Computed values

According to RPBE on rescaled r²SCAN geometries, cleavage fracture on a (111) plane decorated with W_Al substitutional defects in aluminum (Al) (Fm-3m, no. 225) (1 W per 4 primitive in-plane unit cells (planar density 3.63 × 10¹⁴ cm⁻²), electrically neutral cell, fracture plane between layers initially 2.30 Å apart) (remark: not checked against measurements) has a change in the rigid work of separation per W atom (from the pure crystal's) of 0.80 eV, a peak traction (in rigid separation, estimated at r2SCAN's peak opening) of 14.1 GPa and a relative change in the peak traction (from the pure crystal's, estimated at r2SCAN's peak opening) of 30.6 %.
According to PBEsol on rescaled r²SCAN geometries, cleavage fracture on a (111) plane decorated with W_Cu substitutional defects in copper (Cu) (Fm-3m, no. 225) (1 W per 4 primitive in-plane unit cells (planar density 4.52 × 10¹⁴ cm⁻²), electrically neutral cell, fracture plane between layers initially 2.06 Å apart) (remark: not checked against measurements; may be of another magnetic state) has a change in the rigid work of separation per W atom (from the pure crystal's) of 0.42 eV, a peak traction (in rigid separation, estimated at r2SCAN's peak opening) of 26.2 GPa and a relative change in the peak traction (from the pure crystal's, estimated at r2SCAN's peak opening) of 10.4 %.